{"compound": "monoclinic C6H2N10O10", "space_group": "P2_1/c", "method": "r2SCAN+rVV10", "heat of formation [eV per atom]": 0.08}
{"compound": "trigonal Ca3Mg2Cu2Sb4", "space_group": "P-3m1", "method": "r2SCAN+rVV10", "occupation n_3d per Cu atom": 9.8, "barycentre of the filled part of the Cu 3d band referenced to the valence band edge E_v [eV]": -3.24, "occupation n_5s per Sb atom": 1.7, "barycentre of the filled part of the Sb 5s band referenced to the valence band edge E_v [eV]": -9.90, "occupation n_5p per Sb atom": 4.8, "barycentre of the filled part of the Sb 5p band referenced to the valence band edge E_v [eV]": -2.89}
{"compound": "monoclinic KCuScF6", "space_group": "C2", "method": "r2SCAN+U", "closest Cu–F contact distance [Å]": 1.93, "closest Sc–F contact distance [Å]": 1.96, "closest K–F contact distance [Å]": 2.65}
{"compound": "tetragonal NaLaNb4O12", "space_group": "I4/mmm", "method": "r2SCAN meta-GGA", "occupation n_5d per La atom": 1.0, "barycentre of the filled part of the La 5d band referenced to the valence band edge E_v [eV]": -3.07, "occupation n_4f per La atom": 0.2, "barycentre of the filled part of the La 4f band referenced to the valence band edge E_v [eV]": -1.91, "occupation n_4d per Nb atom": 2.4, "barycentre of the filled part of the Nb 4d band referenced to the valence band edge E_v [eV]": -4.06}
{"compound": "monoclinic C15H14BrNO", "space_group": "C2", "method": "r2SCAN+rVV10", "Bader partial charge averaged over C sites [e]": 0.09, "Bader partial charge averaged over H sites [e]": 0.09, "Bader partial charge averaged over O sites [e]": -1.21, "Bader partial charge averaged over N sites [e]": -1.27, "Bader partial charge averaged over Br sites [e]": -0.09}
{"compound": "tetragonal Ni7ZnAs2", "space_group": "I4/mmm", "method": "r2SCAN meta-GGA", "closest Ni–As contact distance [Å]": 2.31, "smallest nickel–nickel separation d_min [Å]": 2.50, "closest Ni–Zn contact distance [Å]": 2.50}
{"compound": "orthorhombic Sc2PtSi2", "space_group": "Immm", "method": "r2SCAN meta-GGA", "Fermi-level density of states g(E_F) in the presence of SOC [per eV per atom]": 0.61, "spin-orbit-corrected cohesive energy E_coh [eV per atom]": 5.53}
{"compound": "Heusler Fe2TiSn", "method": "r2SCAN meta-GGA", "largest sphere-integrated spin magnetic moment [Bohr magnetons]": 2.19}
{"compound": "monoclinic TlPm(SO4)2", "space_group": "C2/m", "method": "r2SCAN meta-GGA", "heat of formation [eV per atom]": -2.02}
{"compound": "trigonal Ag6PdF8", "space_group": "P-31m", "method": "HSE06 hybrid DFT", "computed band gap E_g [eV]": 2.10}
{"compound": "cubic K4Ca(CN2)3", "space_group": "Im-3m", "method": "r2SCAN meta-GGA", "occupation n_3p per K atom": 6.0, "barycentre of the filled part of the K 3p band referenced to the valence band edge E_v [eV]": -12.60, "occupation n_2p per C atom": 2.0, "barycentre of the filled part of the C 2p band referenced to the valence band edge E_v [eV]": -4.36, "occupation n_2p per N atom": 4.1, "barycentre of the filled part of the N 2p band referenced to the valence band edge E_v [eV]": -2.67}
{"compound": "tetragonal NaLi2VSe4", "space_group": "I-42m", "method": "r2SCAN+rVV10", "Li quadrupolar coupling magnitude [MHz]": 0.070, "highest zero-field quadrupole resonance frequency of the Li nuclei [MHz]": 0.035, "V_zz(V) [×10²¹ V/m²]": 0.10, "asymmetry parameter of the electric field gradient at V": 0.00, "V quadrupolar coupling magnitude [MHz]": 0.125, "highest zero-field quadrupole resonance frequency of the V nuclei [MHz]": 0.027}
{"compound": "tetragonal K2NaMoO4", "space_group": "I-4", "method": "r2SCAN+U", "conduction-band density-of-states effective mass [m0]": 4.7, "N_c at 300 K [cm⁻³]": 2.5e+20, "CB1–CB2 separation within the CBM spin channel [eV]": 0.08, "effective mass of a hole (m*_h) [m0]": 9.8, "hole DOS effective mass [m0]": 9.0, "valence-band effective DOS at 300 K [cm⁻³]": 6.8e+20}
{"compound": "rhombohedral Sn2Te2Se", "space_group": "R-3m", "system": "119Sn nuclear gamma resonance (NGR) spectrum", "method": "r2SCAN+rVV10", "isomer shift at Sn nuclei (CaSnO3 or SnO2 standard) [mm/s]": 2.59, "Sn Mössbauer ΔE_Q [mm/s]": -0.04, "V_zz(Sn) [×10²¹ V/m²]": 0.50, "asymmetry parameter of the electric field gradient at Sn": 0.00}
{"compound": "orthorhombic NiTiTe2", "space_group": "Pmna", "method": "r2SCAN+rVV10", "ratio of absorption cross-section to particle volume for a small sphere suspended in water at wavelengths of 400 to 700 nm [μm²/μm³]": 13, "ratio of absorption cross-section to particle volume for a small sphere suspended in water at wavelengths of 700 to 1350 nm [μm²/μm³]": 4.9}
{"compound": "triclinic C11H18Cl2N4OPdS", "space_group": "P-1", "method": "r2SCAN+SOC", "spin splitting of the valence band [meV]": 0.00, "valence-band spin-splitting constant [eV Å]": 0.00, "conduction-electron spin splitting [meV]": 0.00, "spin-splitting strength α in the conduction band [eV Å]": 0.00}
{"compound": "monoclinic Ga3BN4", "space_group": "Cm", "method": "r2SCAN+SOC", "spin splitting of the valence band [meV]": 0.00, "conduction-electron spin splitting [meV]": 0.00}
{"compound": "orthorhombic ScCoAl2", "space_group": "Cmcm", "method": "r2SCAN meta-GGA", "bulk modulus K [GPa]": 114}
{"compound": "tetragonal La4CSb2", "space_group": "I4/mmm", "method": "r2SCAN+rVV10", "ratio of absorption cross-section to particle volume for a small sphere suspended in water at wavelengths of 400 to 700 nm [μm²/μm³]": 14, "ratio of absorption cross-section to particle volume for a small sphere suspended in water at wavelengths of 700 to 1350 nm [μm²/μm³]": 11}
{"compound": "cubic LiBa4Pa3S12", "space_group": "Im-3m", "method": "r2SCAN+rVV10", "closest Pa–S contact distance [Å]": 2.55, "closest Li–S contact distance [Å]": 2.62, "closest Ba–S contact distance [Å]": 3.66}
{"compound": "triclinic RbSnSe2S", "space_group": "P-1", "method": "r2SCAN+rVV10", "energy above the ground-state hull [meV per atom]": 2, "cohesion energy [eV per atom]": 3.36, "crystal density [g/cc]": 4.35, "DFT+SOC formation energy [eV per atom]": -0.806}
{"compound": "GdCuO3", "space_group": "Pnma", "method": "r2SCAN meta-GGA", "bulk modulus K [GPa]": 132}
{"compound": "NaRu2O4", "space_group": "Pnma", "method": "r2SCAN meta-GGA", "electronic DOS at the Fermi energy [per eV per atom]": 0.28}
{"compound": "tetragonal LaYAuZn", "space_group": "P4mm", "method": "r2SCAN meta-GGA", "heat of formation [eV per atom]": -0.62}
{"compound": "monoclinic ZnIn", "space_group": "P2_1/m", "method": "r2SCAN meta-GGA", "Bader partial charge averaged over Zn sites [e]": -0.18, "Bader partial charge averaged over In sites [e]": 0.18}
{"compound": "monoclinic C4H9ClN2", "space_group": "C2/c", "method": "r2SCAN+rVV10", "occupation n_2p per C atom": 2.8, "barycentre of the filled part of the C 2p band referenced to the valence band edge E_v [eV]": -4.62, "occupation n_1s per H atom": 0.6, "barycentre of the filled part of the H 1s band referenced to the valence band edge E_v [eV]": -6.31, "occupation n_2p per N atom": 4.1, "barycentre of the filled part of the N 2p band referenced to the valence band edge E_v [eV]": -5.33}
{"compound": "trigonal ZrTa4Nb", "space_group": "P-3m1", "method": "r2SCAN meta-GGA", "Zr 4d partial density of states at the Fermi level per eV per Zr atom": 1.22, "Ta 5d partial density of states at the Fermi level per eV per Ta atom": 1.17, "Nb 4d partial density of states at the Fermi level per eV per Nb atom": 1.20}
{"compound": "orthorhombic BaMgCdF6", "space_group": "Imma", "method": "r2SCAN shifted to the HSE06 gap", "RI (long-wavelength limit)": 1.51, "high-frequency dielectric constant": 2.28, "real refractive index (589 nm)": 1.52, "static electronic birefringence": 0.016, "birefringence at 589 nm": 0.016, "Abbe coefficient": 83}
{"compound": "Fe10GaAl5", "space_group": "I422", "method": "r2SCAN meta-GGA", "crystal density [g/cc]": 6.27}
{"compound": "tetragonal Sr2MnNbO6", "space_group": "I4/mmm", "method": "HSE06 hybrid DFT", "maximum magnitude of the atomic-sphere moment μ(Mn) [Bohr magnetons]": 3.28}
{"compound": "tetragonal Rh2Zn2Ga", "space_group": "P4/mbm", "method": "r2SCAN meta-GGA", "computed band gap E_g [eV]": 0.00}
{"compound": "cubic RhH", "space_group": "Fm-3m", "method": "r2SCAN meta-GGA", "Re ε_r at 633 nm wavelength": -13, "imaginary part of the dielectric constant at a wavelength of 633 nm": 20}